Crystal & Symmetry & Case & Method & Remark & Result \\
\hline
InBiO$_4$ & Cmmm, No. 65 & S-for-O substitution (SO) (next to 2 Bi and 1 In), site fraction 1/16 & DFT (LDA) & doubtful: it includes the strain energy of another functional's geometry & substitution energy 2.7 eV \\
Ba$_3$SrSeTe$_3$ & Amm2, No. 38 & - & DFT-PBEsol & doubtful & mean electron mass 0.36 m_e \\
AgGa$_6$Sn & P4/mmm, No. 123 & Mg-for-Ag substitution (MgAg), site fraction 1/4 & DFT-PBEsol & - & density of states within about 0.4 eV of the Fermi level 0.366 states/eV per atom \\
(100) TiV$_6$Mn$_2$ surface & C2/m, No. 12 & 17.6 Å thick & DFT-HSE06 & doubtful: it includes the strain energy of another functional's geometry & surface energy 3.4 J/m2 \\